Simulation summary

Q: What does PBE+D3(BJ) give for MoAsI in Pnma, no. 62 (pressurized to 4 GPa)?
A: The longest Mo–X distance (X = first-shell neighbor) is 2.897 Å and the ΔV/V is -5.816 %.

Q: What does r2SCAN meta-GGA give for Mo₃Ru₅ in Pmm2, no. 25 ((001) plane strained biaxially by +3%)?
A: The longest Mo–X distance (X = first-shell neighbor) is 2.878 Å and the perpendicular strain ε_⊥ along the (001) normal is -2.375 %.

Q: What does DFT (PBEsol) give for MoWO₆ in Amm2, no. 38 ((001) plane strained biaxially by -1.6%)?
A: The longest Mo–X distance (X = first-shell neighbor) is 1.865 Å and the perpendicular strain ε_⊥ along the (001) normal is 1.689 %.

Task: estimate the r2SCAN meta-GGA result for WMo₃N₄ in C2/m, no. 12 ((100) plane strained biaxially by +1.2%).
Answer: longest Mo–X distance (X = first-shell neighbor) 2.240 Å and perpendicular strain ε_⊥ along the (100) normal -0.696 %

Q: What does DFT (PBEsol) give for W2CrMoO12 in Imm2 (at 8 GPa)?
A: The longest Mo–X distance (X = first-shell neighbor) is 1.873 Å and the ΔV/V is -5.502 %.

Q: What does DFT (PBEsol) give for MoAg in Cmmm?
A: The longest Mo–X distance (X = first-shell neighbor) is 3.346 Å.

Task: estimate the DFT (PBEsol) result for NbMoO₅ in Amm2, no. 38.
Answer: longest Mo–X distance (X = first-shell neighbor) 2.069 Å

Task: estimate the DFT (PBE) result for ReMoN₂O₂ in Pc, no. 7 (pressurized to 6 GPa).
Answer: longest Mo–X distance (X = first-shell neighbor) 2.132 Å and ΔV/V -2.127 %